DFT results

## Na2PdH6 [Fm-3m, no. 225], +2% uniaxial strain along [001]
PET-MAD-S 1.6 (machine-learned potential) results
cell volume per atom: 10.9 Å3/atom

## stannite Cu2CdSiTe4, +0.5% biaxial strain in the (001) plane
DFT-PBEsol results
lowest zone-center optical phonon frequency (negative if imaginary): 41.68 cm^-1

## SrPb2SnO [P4/mmm, no. 123]
vdW-DF-cx results
remark: doubtful
density of states within about 0.2 eV of the Fermi energy: 0.204 states/eV per atom

## MgHfAg2 [Fm-3m]
DFT-PBEsol results
density of states within about 0.2 eV of the Fermi energy: 0.480 states/eV per atom
average Fermi velocity: 5.546 10⁵ m/s
Hill-averaged shear modulus GH: 39.25 GPa
isotropic Young's modulus in the Voigt–Reuss–Hill (VRH) scheme: 105.2 GPa
elastic constant C11: 133.1 GPa
elastic constant C12: 97.26 GPa

## MgPd2Ga [P4/mmm]
DFT-r2SCAN results
remark: doubtful
average Fermi velocity: 8.035 10⁵ m/s

## K2PdClBr3 [Amm2, no. 38]
DFT-r2SCAN results
remark: without LO-TO splitting
highest-frequency Γ mode without LO–TO splitting: 295 cm^-1

## Ba3SrSn8 [Pmn2_1, no. 31]
DFT-r2SCAN results
isotropic aggregate VS: 1.700 km/s
Debye temperature from elastic constants: 169.7 K

## Sn2SiC3 [Imm2, no. 44]
RPA@r2SCAN results
E_f: 0.35 eV atom⁻¹

## LuHOSe [P2_1/m, no. 11]
DFT-PBEsol results
E_f: -1.96 eV atom⁻¹

## K2Li2SSe [P4mm, no. 99]
DFT-PBEsol results
remark: without LO-TO splitting
highest-frequency Γ mode without LO–TO splitting: 389 cm^-1

## ZrSnTaSe4Te2 [Cm, no. 8]
BEEF-vdW results
density of states within about 0.4 eV of the Fermi energy: 0.350 states/eV per atom

## SrRuTeO6 [P312, no. 149], at 5 GPa
r2SCAN+D3(BJ) results
calculated bandgap energy: 0.36 eV